First-principles data

DFT (PBEsol) predicts that CsCl-type CaHg (space group Pm-3m) (remark: doubtful) has a N(E) within ~0.2 eV of E_F of 0.626 states/eV per atom and a mean Fermi velocity ⟨v_F⟩ of 7.109 10⁵ m/s.

PW91 gives Ti2CN (space group Pmm2, No. 25) (+2.4% biaxial strain in the (100) plane, other dimensions held) a N(E) within ~0.2 eV of E_F of 0.759 states/eV per atom and a mean Fermi velocity ⟨v_F⟩ of 2.160 10⁵ m/s.

DFT (PBEsol) gives SrCaNb2O6 (space group P4/mmm) a N(E) within ~0.2 eV of E_F of 0.233 states/eV per atom.

DFT (LDA) gives FePtNi2 (space group P-6m2, No. 187) (+2.4% uniaxial strain along [1-100]) a N(E) within ~0.2 eV of E_F of 1.113 states/eV per atom, a mean Fermi velocity ⟨v_F⟩ of 2.824 10⁵ m/s, a spin polarization ratio near the Fermi energy of -59.66 % and a max. atomic spin moment m_s of 2.594 μ_B.

DFT (PBEsol) predicts that CaSn2Sb2 (space group P-3m1) has a N(E) within ~0.2 eV of E_F of 0.584 states/eV per atom.

rev-vdW-DF2 predicts that Ga2Se2Te (space group R3m, No. 160) (on the lattice of Sb2Se2Te) (remark: doubtful) has a N(E) within ~0.2 eV of E_F of 0.438 states/eV per atom.

PBE+D3 gives BiSbO4 (space group P-4m2) (at 12 GPa) a N(E) within ~0.2 eV of E_F of 0.160 states/eV per atom.

RPBE gives Ni4GeSi3 (space group Pm) (-3% biaxial strain in the (001) plane) a N(E) within ~0.2 eV of E_F of 0.307 states/eV per atom.

DFT (LDA) gives ZrNb2N3 (space group I4/mmm, No. 139) a N(E) within ~0.2 eV of E_F of 0.386 states/eV per atom.

r2SCAN+rVV10 gives Re2SSeTe2 (space group P3m1) (on the lattice of W2SSeTe2) a N(E) within ~0.2 eV of E_F of 0.972 states/eV per atom.

DFT (LDA) gives Nb2S3Se (space group P3m1, No. 156) (at 1.5 GPa) a N(E) within ~0.2 eV of E_F of 0.898 states/eV per atom.

rSCAN gives Mn3Ag2Al5 (space group P4/mmm, No. 123) a N(E) within ~0.2 eV of E_F of 0.398 states/eV per atom, a spin polarization ratio near the Fermi energy of -18.49 % and a max. atomic spin moment m_s of 2.739 μ_B.

rev-vdW-DF2 predicts that IrO2 (space group P42/mnm) has a N(E) within ~0.2 eV of E_F of 0.490 states/eV per atom.

DFT (LDA) gives AgAlTe2 (space group R3m, No. 160) (on the lattice of AgGaTe2) a N(E) within ~0.2 eV of E_F of 0.386 states/eV per atom and a mean Fermi velocity ⟨v_F⟩ of 6.637 10⁵ m/s.

r2SCAN+SOC predicts that zinc-blende TaC has a N(E) within ~0.2 eV of E_F of 0.325 states/eV per atom and a mean Fermi velocity ⟨v_F⟩ of 7.451 10⁵ m/s.

r2SCAN+D3(BJ) gives Si4C (space group Cm) (+1% biaxial strain in the (0001) plane) a N(E) within ~0.2 eV of E_F of 0.079 states/eV per atom.